Computed values

crystal; symmetry; case; functional; remark; result
TiMoC2; P4/mmm; -; r2SCAN; -; formation energy per atom -0.6 eV per atom
In2SiGeO7; Cm; on the lattice of Y2SiGeO7; PBEsol; doubtful; reciprocal of the direction-averaged inverse hole effective mass 1.450 m_0
Lu2TaNbO8; P2; -; MACE-MPA-0+D3(BJ) (machine-learned potential); -; lowest q = 0 optical phonon frequency ν_opt (minus sign if imaginary) 102.7 cm⁻¹
magnesium zirconium trioxide; I4/mcm; -; LDA; -; calculated energy gap 2.0 eV
Ti2W5; Fmmm; +1.5% uniaxial strain along [001]; PBE; -; DOS within ~0.2 eV of EF 0.893 states/eV per atom
Ge3C; P-4m2; -; PET-MAD-S 1.6 (machine-learned potential); -; formation energy per atom 0.5 eV per atom
GaAlN2; Pmn2_1; -; PBE; -; electron effective mass 0.23 m_0
Cr3Pd7Au2; Pmmn; -; PBE; -; magnetization M 0.0 μ_B/atom
Lu2InGaSe6; P-3m1; -; HSEsol; doubtful: the step to a band edge, which was taken from another method's bands, may not hold here; calculated energy gap 0.0 eV
AuInSn3; Cc; -; PET-OMat-S (machine-learned potential); -; mean atomic volume 26 Å³/atom
AlInSe2Te; R3m; -; PBE+D3(BJ); -; DOS within ~0.2 eV of EF 0.260 states/eV per atom
TaNbC2; P-6m2; -; SevenNet-0 (machine-learned potential); without LO-TO splitting; highest optical phonon frequency at Γ 589 cm⁻¹